At the r2SCAN level, the (010) surface of Sr2SiO4 in Fddd (5.1 Å film) shows an ionisation energy of 5.23 eV.

At the PBEsol level, In2Ga2BAs5 (010) in Cm (5.9 Å slab) shows an ionisation energy of 4.98 eV.

At the LDA level, a (10-10) surface slab of GaF3 (thickness of about 7 Å, with substitution of the outermost F by Cl) shows an ionisation energy of 8.60 eV.

At the LDA level, KInSbH (11-20) in R3m (13.6 Å slab) shows an ionisation energy of 4.13 eV.

According to SOGGA, a nanosheet of SnZnSeTe (remark: doubtful) has an ionisation energy of 5.90 eV.

At the LDA level, CsTlCu2Cl4 (100) in I222 (7.4 Å slab) shows an ionisation energy of 5.69 eV.

According to SOGGA, a sheet of HMnCl3 in P-1 (2 layers) (remark: not the ground state) has an ionisation energy of 5.91 eV.

According to r2SCAN+D4, a nanosheet of BiSbTe3 in R3m (1 ML) (remark: doubtful) has an ionisation energy of 5.30 eV.

According to r2SCAN, AuAsO4 (100) in I-4 (9.0 Å slab) has an ionisation energy of 8.26 eV.

According to r2SCAN+rVV10, a sheet of YHSe2 in P21/m (2 layers) has an ionisation energy of 6.24 eV.

At the HSE06 level, BaRhBiO6 (11-20) in P312 (8.1 Å slab) shows an ionisation energy of 6.48 eV.

At the r2SCAN level, CdZn3S3Se (010) in Cm (5.9 Å slab) shows an ionisation energy of 6.33 eV.